The In–Si complex (In_{Si}–Si_{i}) in c-silicon (charge 0, spin 1/2, about Cs symmetry, nucleus: Si with 5 Si at 2.33 to 2.56 Å, 2.56 Å from the atom with the most spin, mean of 2 alike) was studied in PBEsol on HSE06 geometries (remark: probably depends on the cell's size; the isotropic part lacks core polarization), where its isotropic part of the ²⁹Si hyperfine tensor equals -25.3 MHz and its anisotropic part b of the silicon-29 hyperfine interaction (where A∥ = a + 2b) equals -1.06 MHz.